{"formula": "CaLaGe3", "sg": "Cmcm, no. 63", "xc": "DFT (r2SCAN)", "shear modulus [GPa]": 27, "Young's modulus [GPa]": 71}
{"formula": "KB4C2N3", "sg": "Amm2", "xc": "DFT (r2SCAN)", "shear modulus [GPa]": 58, "Young's modulus [GPa]": 145}
{"formula": "BeAl4B2O10", "sg": "P-1, no. 2", "xc": "DFT (r2SCAN)", "shear modulus [GPa]": 169, "Young's modulus [GPa]": 412}
{"formula": "Zn2Ni(BF4)2F6", "sg": "P-3, no. 147", "xc": "r²SCAN+rVV10", "shear modulus [GPa]": 24, "Young's modulus [GPa]": 56}
{"formula": "LiSbO3", "sg": "R-3, no. 148", "xc": "DFT (r2SCAN)", "shear modulus [GPa]": 27, "Young's modulus [GPa]": 73}
{"formula": "TaNi", "sg": "Cmcm, no. 63", "xc": "DFT (r2SCAN)", "shear modulus [GPa]": 67, "Young's modulus [GPa]": 183}
{"formula": "Cs6ICl5", "sg": "P4/mmm", "xc": "r²SCAN+rVV10", "shear modulus [GPa]": 12, "Young's modulus [GPa]": 30}
{"formula": "Ni5Zn8", "sg": "I-43m, no. 217", "xc": "DFT (r2SCAN)", "shear modulus [GPa]": 55, "Young's modulus [GPa]": 148}
{"formula": "wurtzite-stannite Cu2CdSiS4", "xc": "r²SCAN+rVV10", "shear modulus [GPa]": 30, "Young's modulus [GPa]": 81}
{"formula": "Al5As3S3", "sg": "Pc, no. 7", "xc": "r²SCAN+rVV10", "shear modulus [GPa]": 32, "Young's modulus [GPa]": 81}
{"formula": "Th4Co5AlSi14", "sg": "I4, no. 79", "xc": "DFT (r2SCAN)", "shear modulus [GPa]": 70, "Young's modulus [GPa]": 178}
{"formula": "PaCr4C4", "sg": "I4/m, no. 87", "xc": "DFT (r2SCAN)", "shear modulus [GPa]": 123, "Young's modulus [GPa]": 305}
{"formula": "CsPaO3", "sg": "C2/m, no. 12", "xc": "DFT (r2SCAN)", "shear modulus [GPa]": 19, "Young's modulus [GPa]": 50}
{"formula": "LaBi8Fe7(BO3)16", "sg": "P-1, no. 2", "xc": "r²SCAN+U", "shear modulus [GPa]": 58}
{"formula": "Mo2N3", "sg": "P63/mcm", "xc": "DFT (r2SCAN)", "shear modulus [GPa]": 198, "Young's modulus [GPa]": 492}
{"formula": "NiIn2", "sg": "I4/mcm", "xc": "DFT (r2SCAN)", "shear modulus [GPa]": 28, "Young's modulus [GPa]": 74}
{"formula": "Sc4Nb4F27", "sg": "P-1, no. 2", "xc": "DFT (r2SCAN)", "shear modulus [GPa]": 34, "Young's modulus [GPa]": 84}
{"formula": "Ba5Ta6O18", "sg": "P4/mmm, no. 123", "xc": "DFT (r2SCAN)", "shear modulus [GPa]": 110, "Young's modulus [GPa]": 279}
{"formula": "CaY10HfON11", "sg": "P4/mmm, no. 123", "xc": "r²SCAN+rVV10", "shear modulus [GPa]": 129, "Young's modulus [GPa]": 309}
{"formula": "Zr2CSb2", "sg": "P-3m1, no. 164", "xc": "DFT (r2SCAN)", "shear modulus [GPa]": 28, "Young's modulus [GPa]": 69}
{"formula": "Ru2TaSb", "sg": "I4/mmm, no. 139", "xc": "DFT (PBEsol)", "shear modulus [GPa]": 71, "Young's modulus [GPa]": 195}
{"formula": "Li2Ca2MgSn2Te6", "sg": "R3m, no. 160", "xc": "r²SCAN+rVV10", "shear modulus [GPa]": 25, "Young's modulus [GPa]": 62}
{"formula": "Sr8Ca8Y7Ru8O45(BO3)", "sg": "P1", "xc": "DFT (r2SCAN)", "shear modulus [GPa]": 67, "Young's modulus [GPa]": 173}
{"formula": "Sc16Ge11Te", "sg": "P-4", "xc": "DFT (r2SCAN)", "shear modulus [GPa]": 50, "Young's modulus [GPa]": 126}